Simulation summary

dissociation of adsorbed MoO2 into adsorbed MoO and adsorbed O on the Si-terminated (110) surface of Mo3Si precovered with 11.8 O per nm², periodic surface cell of 1.35 square nanometres; RPBE//rev-vdW-DF2 (remark: the surface itself rearranges; the layer rearranges into a higher form than its reference, and a lower one may exist; the layer has a lower arrangement that the search missed); activation barrier from the adsorbed reactant 1.52 eV
zinc-blende GaAs (F-43m), interstitial Pt, neutral, 1e20 defects/cm³; r²SCAN + T-matrix and Boltzmann transport (remark: this method missed its lab check; rough, as an atom is too loosely held to be harmonic); lattice thermal conductivity at 300 K (free paths limited by boundaries to 20 nm) 5.06 W/(m K); lattice thermal conductivity at 300 K (free paths limited by boundaries to 100 nm) 8.87 W/(m K); lattice thermal conductivity at 300 K (free paths limited by boundaries to 1000 nm) 12.8 W/(m K)
low-cristobalite SiO2(101) carrying 4.9 single (Q³) SiOH groups per 100 Å², reaction O-Al(iBu)2* → O-AlH(iBu)* + Me2C=CH2 (β-hydride elimination; following O-H* + Al(iBu)3 → O-Al(iBu)2* + isobutane; the grafted Al is bonded to one O and one OH of the surface), computational cell spanning 1.63 nm^2; transition-state theory on rev-vdW-DF2//r²SCAN+rVV10 (remark: not checked against measurements; a higher saddle may lie on the way; the products lie above the transition state); log10 of the rate constant of crossing the barrier in s⁻¹ (100 °C) -6.7; log10 of the rate constant of crossing the barrier in s⁻¹ (200 °C) -2.4; log10 of the rate constant of crossing the barrier in s⁻¹ (300 °C) 0.4; log10 of the rate constant of crossing the barrier in s⁻¹ (400 °C) 2.4
pristine (111) facet of Rh, ordered monolayer of the thiol C11H24OS (R-SH → RS* + ½ H2, R = 11-hydroxyundecyl), molecular coverage 5.36 nm⁻², 1 per periodic cell; optB88-vdW on rev-vdW-DF2 geometries (remark: not checked against measurements; noisy by about 0.05 eV); work function of the uncoated surface 5.47 eV
monoclinic ZrO2, (C_O–Sr_Zr) defect complex, charge +1, spin 1/2, on the O site with 3 Zr at a mean 2.09 Å, about C1 symmetry, nucleus: C with 2 O at 1.35 to 1.44 Å, 3 Zr at 2.43 to 2.77 Å and 1 Sr at 2.54 Å, part of the defect and with the most spin; HSE (remark: this charge is never the stable one); principal ¹³C hyperfine value (smallest in size) 41.7 MHz; principal ¹³C hyperfine value (middle in size) 45.6 MHz; principal ¹³C hyperfine value (largest in size) 219 MHz; core-polarization part of the isotropic ¹³C hyperfine coupling -64.7 MHz
a single Fe adatom at an A step (with a square microfacet) of Ag(111); transition-state theory on r²SCAN+rVV10 (remark: this method missed its lab check on barriers); rate per path of hopping on the terrace (25 °C) 6.9e+10 s⁻¹
clean, fully strained Si0.5Ge0.5(001)-2×1, lattice-matched in plane to Si (strain −2.0%), reaction SiH3CH3(g) → SiH2CH3* + H* (dissociative adsorption; SiH2CH3 goes to the Ge atom and H to the Si atom) at the two atoms of one dimer (bare Si and bare Ge), 2.36 nm² simulation cell; transition-state theory on r²SCAN+rVV10 (remark: this method missed its lab check on barriers; one random arrangement of the alloy); log10 of the rate of crossing the barrier in s⁻¹ (from the gas at 1 Torr, per free site, 400 °C) 3.2; log10 of the rate of crossing the barrier in s⁻¹ (from the gas at 1 Torr, per free site, 600 °C) 3.0; log10 of the rate of crossing the barrier in s⁻¹ (from the gas at 1 Torr, per free site, 800 °C) 3.0; log10 of the rate of crossing the barrier in s⁻¹ (from the gas at 1 Torr, per free site, 1000 °C) 2.9; log10 of the rate constant of crossing the barrier in s⁻¹ (from the adsorbed state, 400 °C) 9.5; log10 of the rate constant of crossing the barrier in s⁻¹ (from the adsorbed state, 600 °C) 10.2
aqueous [Hg(C3H4N2)2(H2O)2]²⁺, distorted seesaw, singlet, ligand bound by 2 ring N, protonated at ring N ×2; ligand, in any protonation state: pyrazole; B3LYP-D4/C-PCM with no outer waters; bond length from Hg to the ligand's ring N 2.058 Å; shortest bond length from Hg to water 2.716 Å; longest bond length from Hg to water 2.721 Å